DFT results

According to derived from AMSET without the carriers' screening of phonons (r2SCAN's bands fitted to HSE06's, with spin-orbit coupling), and from the phonons' Boltzmann equation (r2SCAN+rVV10), wurtz-kesterite Li2ZnSnS4 has a peak figure of merit with electrons at 900 K for the lattice scaled from 300 K of 0.122. According to derived from AMSET without the carriers' screening of phonons (r2SCAN's bands fitted to HSE06's, with spin-orbit coupling), and from the phonons' Boltzmann equation (r2SCAN+rVV10), Mg2HgZn2Se5 in I-4m2 has a peak figure of merit with electrons at 900 K for the lattice scaled from 300 K of 0.319.